Simulation summary

r²SCAN+rVV10//rev-vdW-DF2 predicts that the reaction IrCl3* + Al* → IrCl2* + AlCl* on the Ir(111) surface (remark: this method puts whole depositions too far uphill; a bond is so stretched that an adsorbate may be little more than its pieces) has a ΔE_r (each adsorbed species calculated separately) of -1.34 eV. RPBE//r²SCAN+rVV10 predicts that the reaction AlMe2(OiPr) → AlMe2* + OiPr* (AlMe2(OiPr) = isopropoxodimethylaluminium) on pristine Mo(110) (in-plane cell area 1.12 nm²) (remark: not checked against measurements; other bonds change too) has a ΔE, separated reactants → adsorbed products of -0.86 eV.